First-principles data

With r2SCAN+rVV10 shifted to the HSE06 gap, we obtain for C14H14N6O (Cc) a refractive index (589 nm, 39° from c) of 1.70, a RI at 589 nm (along b) of 1.72 and a n(589 nm) at 31° from the a axis of 1.77. Calculations on tetragonal Hf₂IrB₂ (P4/mbm) with DFT (r2SCAN) yield a product of resistivity and electron mean free path along the least favourable axis of 23.7 ×10⁻¹⁶ Ω m².